Computed values

r²SCAN+rVV10 run on CoGaSb2 [P-1] finished: volume per atom = 21.2 Å³/atom
r²SCAN run on MgInZrN3 [P21/m] finished: net magnetic moment μ = 0.00 Bohr magnetons per atom
r²SCAN+rVV10 run on Li12Mo6O23(O2) [#1], spin-unpolarized finished: volume per atom = 12.9 Å³/atom
r²SCAN run on K4BN2Cl [#12] finished: E_f = -0.88 eV/atom
SCAN run on Ag2TaSbO6 [#15] finished: theoretical electronic band gap = 1.70 eV
r²SCAN run on Sc2WCoOs4B2 [#123] finished: mass density = 13.32 g cm⁻³, ΔE vs. competing phases = 374 meV per atom, atomisation energy per atom = 6.68 eV/atom, DOS at EF = 0.84 per eV per atom
r²SCAN run on WRu4 [Cmcm] finished: E_f = 0.00 eV/atom
r²SCAN run on Ni2Al3 [#139] finished: net magnetic moment μ = 0.00 Bohr magnetons per atom
r²SCAN+U run on MgCoPdO3 [#44] finished: volume per atom = 10.2 Å³/atom
r²SCAN+rVV10 run on AlCrO3(PO4) [#14], spin-unpolarized finished: mass density = 2.79 g cm⁻³, atomisation energy per atom = 5.44 eV/atom
r²SCAN+U run on Mn2OF2 [#15] finished: E_f = -2.50 eV/atom
HSE06 run on BaMgAsF [#186] finished: theoretical electronic band gap = 2.40 eV
r²SCAN, by a search for non-collinear orders run on LaFe3O6 [#45] finished: total magnetic moment allowing for noncollinear order = 0.54 μB per formula unit
r²SCAN run on B3C10N3 [#8] finished: mass density = 2.17 g cm⁻³, ΔE vs. competing phases = 47 meV per atom, atomisation energy per atom = 7.29 eV/atom
r²SCAN run on TiNbNi2 [P3m1] finished: E_f = -0.28 eV/atom
r²SCAN run on Ga3N2 [#115], spin-unpolarized finished: E_f = -0.49 eV/atom
r²SCAN run on GaZr3N5 [#36] finished: net magnetic moment μ = 0.00 Bohr magnetons per atom
r²SCAN+rVV10 run on Ga2TeF4 [#4] finished: net magnetic moment μ = 0.00 Bohr magnetons per atom
r²SCAN+rVV10 run on Ni2Zr(CN2)N2 [#166] finished: mass density = 4.88 g cm⁻³, ΔE vs. competing phases = 295 meV per atom, atomisation energy per atom = 5.64 eV/atom
r²SCAN run on MoMn2C [#63] finished: bulk modulus B = 169 GPa
r²SCAN+rVV10 run on Bi2PN [#5] finished: net magnetic moment μ = 0.00 Bohr magnetons per atom
r²SCAN+U run on MnTeO3 [Pnma], (001) surface finished: ionisation energy = 5.50 eV
r²SCAN run on Ba2HF3 [Pn-3m] finished: volume per atom = 20.0 Å³/atom
r²SCAN run on V5Fe10Ga4Ge [I4/m] finished: mass density = 8.00 g cm⁻³, ΔE vs. competing phases = 38 meV per atom, atomisation energy per atom = 4.43 eV/atom, DOS at EF = 0.38 per eV per atom
r²SCAN run on Y8CrCo15 [#166] finished: volume per atom = 15.7 Å³/atom
r²SCAN run on LiNdCu2O4 [#123] (remark: 4f moments left out) finished: highest magnetic moment on any atom = 0.47 μ_B, magnetisation μ0M = 0.00 T, energy of the lowest non-ferromagnetic order relative to the ferromagnetic state = -43 meV per magnetic atom
r²SCAN+rVV10 run on Sc4As3(10-17) surface [#166] finished: workfunction = 3.95 eV
r²SCAN run on ThMn2Ga2 [I4/mmm] finished: E_f = -0.47 eV/atom
r²SCAN+rVV10 run on Zn6TeSe4O5(TeO3) [#4], spin-unpolarized finished: E_f = -1.11 eV/atom
HSE06 run on Th14Hf7TiO44 [#1] finished: theoretical electronic band gap = 5.13 eV
r²SCAN+U run on brownmillerite-type La2Co2O5 finished: volume per atom = 13.8 Å³/atom
r²SCAN run on Cr2Mn4GeSiC2 [I-42m] finished: mass density = 6.47 g cm⁻³, ΔE vs. competing phases = 82 meV per atom, atomisation energy per atom = 4.45 eV/atom, DOS at EF = 0.47 per eV per atom